Simulation summary

Compound	Case	Theory	Remark	Result
amorphous Ga-Zn mixed oxide with a molar Ga-to-Zn ratio of 1:1	O atom (bonded to 1 Ga and 2 Zn; 3.89 Å from the defect) at an O vacancy holding two H (charge +2; as one H on metal and a hydroxyl; the missing O was bonded to 2 Ga and 1 Zn; nearest metals Ga at 1.9 Å, Ga at 1.9 Å, Ga at 3.5 Å, Zn at 3.8 Å and Ga at 3.8 Å)	r²SCAN	such values missed their lab check; a learned potential made the glass; includes a lasting rearrangement of the glass	quadrupole coupling C_Q of ¹⁷O 5.71 MHz; field-gradient asymmetry η 0.63
amorphous In-Ga oxide (In:Ga = 2:1)	O atom (bonded to 3 In and 1 Ga; 2.42 Å from the defect) at an O vacancy (charge +2; the missing O was bonded to 2 In and 2 Ga; nearest metals Ga at 2.3 Å, Ga at 2.3 Å, In at 2.4 Å, In at 2.4 Å and In at 3.6 Å)	HSE06 on r²SCAN geometries	such values missed their lab check; a learned potential made the glass	quadrupole coupling C_Q of ¹⁷O -3.01 MHz
amorphous Ga-Zn oxide (Ga:Zn = 5:1)	O atom (bonded to 2 Ga and 1 Zn; 3.45 Å from the defect) at interstitial H (charge +1; as a hydroxyl; nearest metals Ga at 2.5 Å, Ga at 2.6 Å, Ga at 3.1 Å, Ga at 3.4 Å and Ga at 3.5 Å)	r²SCAN	such values missed their lab check; a learned potential made the glass	quadrupole coupling C_Q of ¹⁷O 6.04 MHz; field-gradient asymmetry η 0.66
amorphous In-Zn oxide (In:Zn = 1:3)	O atom (bonded to 1 In and 3 Zn; 3.63 Å from the defect) at an O vacancy (charge 0; the missing O was bonded to 2 In and 1 Zn; nearest metals Zn at 1.2 Å, In at 1.9 Å, In at 2.1 Å, Zn at 3.2 Å and Zn at 3.4 Å)	HSE06 on r²SCAN geometries	such values missed their lab check; a learned potential made the glass	quadrupole coupling C_Q of ¹⁷O -3.30 MHz